Simulation summary

Q: What does r2SCAN give for Pt4SiPb3 [Pm, monoclinic]?
A: The electronic density of states near the Fermi level (within about 0.2 eV) is 0.365 states/eV per atom.

Q: What does PBEsol give for CoRuSi4 [R-3m, rhombohedral]?
A: The electronic density of states near the Fermi level (within about 0.2 eV) is 0.354 states/eV per atom.

Task: estimate the PBEsol result for rock-salt HfN [Fm-3m, cubic] ((001) biaxial strain, ε = +1.2%).
Answer: electronic density of states near the Fermi level (within about 0.2 eV) 0.303 states/eV per atom, Fermi-surface average of vF 10.84 10⁵ m/s, strain energy 6.674 meV atom⁻¹ and average in-plane normal stress (+ tensile, − compressive) 7.871 GPa

Task: estimate the rev-vdW-DF2 result for Al3Rh [Pm-3m, cubic] (+1% [111] uniaxial strain).
Answer: electronic density of states near the Fermi level (within about 0.2 eV) 0.317 states/eV per atom, Fermi-surface average of vF 6.289 10⁵ m/s, strain energy 0.501 meV atom⁻¹ and axial stress under uniaxial loading (tensile positive) 1.085 GPa

Q: What does vdW-DF-cx give for NbGeCSi [P3m1, trigonal]?
A: The electronic density of states near the Fermi level (within about 0.2 eV) is 0.341 states/eV per atom and the Fermi-surface average of vF is 5.936 10⁵ m/s.

Task: estimate the SCAN result for Sn2In4Au3 [P-3m1, trigonal].
Answer: electronic density of states near the Fermi level (within about 0.2 eV) 0.296 states/eV per atom

Task: estimate the PBEsol result for NbHf2TiSi4 [Pmmm, orthorhombic] ((100) biaxial strain, ε = +1.6%).
Answer: electronic density of states near the Fermi level (within about 0.2 eV) 0.543 states/eV per atom, strain energy 5.130 meV atom⁻¹ and average in-plane normal stress (+ tensile, − compressive) 3.249 GPa

Task: estimate the LAK result for RuSrBaO4 [I4mm, tetragonal].
Answer: electronic density of states near the Fermi level (within about 0.2 eV) 0.199 states/eV per atom and spin polarization P close to the Fermi level -98.13 %

Task: estimate the PBE result for Ta2H [C2/m, monoclinic] (same cell size and shape as V2H).
Answer: electronic density of states near the Fermi level (within about 0.2 eV) 0.391 states/eV per atom and Fermi-surface average of vF 6.786 10⁵ m/s

Task: estimate the PW91 result for CrTaN2 [Pmm2, orthorhombic].
Answer: electronic density of states near the Fermi level (within about 0.2 eV) 0.466 states/eV per atom, Fermi-surface average of vF 2.513 10⁵ m/s, spin polarization P close to the Fermi level -12.81 % and maximum local spin moment 0.222 μ_B

Task: estimate the PBE result for Fe4Co3Pt [P4/mmm] (+2% biaxial strain in the (100) plane).
Answer: electronic density of states near the Fermi level (within about 0.2 eV) 0.993 states/eV per atom, spin polarization P close to the Fermi level -69.32 %, maximum local spin moment 2.838 μ_B, strain energy 4.056 meV atom⁻¹ and average in-plane normal stress (+ tensile, − compressive) 2.903 GPa

Task: estimate the PBEsol result for FeMgO2 [R-3m, rhombohedral].
Answer: electronic density of states near the Fermi level (within about 0.2 eV) 0.407 states/eV per atom, Fermi-surface average of vF 2.074 10⁵ m/s, spin polarization P close to the Fermi level -100 % and maximum local spin moment 3.485 μ_B

Q: What does LDA give for ordered NiSi0.25Ge0.75 [Pm, monoclinic] ((100) biaxial strain, ε∥ = -2.4%, ε⊥ = 0)?
A: The electronic density of states near the Fermi level (within about 0.2 eV) is 0.255 states/eV per atom, the strain energy is 18.05 meV atom⁻¹ and the average in-plane normal stress (+ tensile, − compressive) is -10.23 GPa.

Q: What does vdW-DF-cx give for δ′-NbN [P63/mmc] (at 20 GPa)?
A: The electronic density of states near the Fermi level (within about 0.2 eV) is 0.187 states/eV per atom and the Fermi-surface average of vF is 4.981 10⁵ m/s.

Q: What does PBE give for PbBaH4 [P-6m2, hexagonal]?
A: The electronic density of states near the Fermi level (within about 0.2 eV) is 0.048 states/eV per atom.

Task: estimate the PBEsol result for Au3CuSn4 [P-3m1] (+2.4% uniaxial strain along [1-100]).
Answer: electronic density of states near the Fermi level (within about 0.2 eV) 0.345 states/eV per atom, strain energy 1.718 meV atom⁻¹ and axial stress under uniaxial loading (tensile positive) 1.088 GPa

Task: estimate the GFN1-xTB (tight binding) result for Ge [Ia-3].
Answer: electronic density of states near the Fermi level (within about 0.2 eV) 0.168 states/eV per atom, arithmetic mean of the Voigt and Reuss shear moduli 34.00 GPa, isotropic Young's modulus in the Voigt–Reuss–Hill (VRH) scheme 86.46 GPa and energy relative to the diamond cubic phase 135.9 meV atom⁻¹
In the lab, Ge (Fd-3m) shows a Young's modulus of 131.7 GPa (298 K). In the lab, Ge (diamond cubic, Fd-3m) shows a shear modulus of 52 GPa (300 K, square root of c44(c11-c12)/2 from single-crystal constants).

Task: estimate the PBE result for MnV3NbTa [R3m, rhombohedral] ((0001) biaxial strain, ε = +2%).
Answer: electronic density of states near the Fermi level (within about 0.2 eV) 0.534 states/eV per atom, strain energy 9.662 meV atom⁻¹ and average in-plane normal stress (+ tensile, − compressive) 5.266 GPa

Q: What does PBEsol give for PIrO3 [P4mm, tetragonal] (under 5 GPa)?
A: The electronic density of states near the Fermi level (within about 0.2 eV) is 0.505 states/eV per atom.

Q: What does PW91 give for Zn2La [P6/mmm, hexagonal] (under 4 GPa)?
A: The electronic density of states near the Fermi level (within about 0.2 eV) is 0.706 states/eV per atom and the Fermi-surface average of vF is 4.572 10⁵ m/s.

Q: What does RPBE give for rock-salt ErSb ((111) biaxial strain, ε = +2%) (remark: doubtful: the cells may be in different spin or electronic states, so their differences needn't come from the stated change)?
A: The electronic density of states near the Fermi level (within about 0.2 eV) is 0.143 states/eV per atom, the spin polarization P close to the Fermi level is 2.55 % and the maximum local spin moment is 3.032 μ_B.
When unstrained ErSb (Fm-3m) is measured, the ordered moment is 7 μB (for Er).

Task: estimate the r2SCAN+rVV10 result for NiInSn2 [P-6m2] (remark: doubtful).
Answer: electronic density of states near the Fermi level (within about 0.2 eV) 0.583 states/eV per atom

Q: What does PBE give for NiPdPtRu [Pmmm, orthorhombic]?
A: The electronic density of states near the Fermi level (within about 0.2 eV) is 1.500 states/eV per atom and the Fermi-surface average of vF is 3.039 10⁵ m/s.

Q: What does GFN1-xTB (tight binding) give for β-tin Si ((001) biaxial strain, ε = +1%)?
A: The electronic density of states near the Fermi level (within about 0.2 eV) is 0.535 states/eV per atom, the Fermi-surface average of vF is 8.028 10⁵ m/s, the strain energy is 1.370 meV atom⁻¹ and the average in-plane normal stress (+ tensile, − compressive) is 0.978 GPa.

Task: estimate the PBE result for LaAu3 [Fm-3m, cubic] (same cell size and shape as Mg3La) (remark: doubtful).
Answer: electronic density of states near the Fermi level (within about 0.2 eV) 0.320 states/eV per atom

Q: What does PBEsol give for Zr3CN [R3c, rhombohedral] ((0001) biaxial strain, ε∥ = +3.6%, ε⊥ = 0)?
A: The electronic density of states near the Fermi level (within about 0.2 eV) is 0.823 states/eV per atom.

Task: estimate the r2SCAN result for SrCu2Ga [R-3m] (-1% uniaxial strain along [0001]).
Answer: electronic density of states near the Fermi level (within about 0.2 eV) 0.451 states/eV per atom, Fermi-surface average of vF 6.485 10⁵ m/s, strain energy 0.820 meV atom⁻¹ and axial stress under uniaxial loading (tensile positive) -0.980 GPa

Task: estimate the PBEsol result for SnPbLi2 [P4/mmm, tetragonal] (-3% [110] uniaxial strain) (remark: doubtful: the k-mesh, or the interpolation on it, may be too coarse).
Answer: electronic density of states near the Fermi level (within about 0.2 eV) 0.391 states/eV per atom and Fermi-surface average of vF 9.543 10⁵ m/s

Q: What does SCAN give for RuZrSr2O6 [I4/m, tetragonal]?
A: The electronic density of states near the Fermi level (within about 0.2 eV) is 0.257 states/eV per atom, the spin polarization P close to the Fermi level is -100 % and the maximum local spin moment is 1.437 μ_B.

Task: estimate the PBEsol result for MnCoSb2As2 [Pm] (at 16 GPa).
Answer: electronic density of states near the Fermi level (within about 0.2 eV) 0.572 states/eV per atom, spin polarization P close to the Fermi level -39.90 % and maximum local spin moment 0.665 μ_B

Q: What does AM05 give for Cs [Im-3m]?
A: The electronic density of states near the Fermi level (within about 0.2 eV) is 1.282 states/eV per atom and the Fermi-surface average of vF is 5.329 10⁵ m/s.

Q: What does LDA give for Pt3PdGe2Si2 [Pm, monoclinic] ((001) biaxial strain, ε = +1.2%)?
A: The electronic density of states near the Fermi level (within about 0.2 eV) is 0.259 states/eV per atom.